Calculated properties

[r2SCAN meta-GGA] Ca6O5F (C2/m), selenium on the oxygen site (site 3 of 3), 1 in every 15 substituted: N(E) within ~0.4 eV of E_F = 0.206 states/eV per atom
[DFT-LDA] Ca2Cu4GeAs3 (P-4m2), neutral arsenic on the copper site (site 1 of 3), 30-site supercell: N(E) within ~0.4 eV of E_F = 0.238 states/eV per atom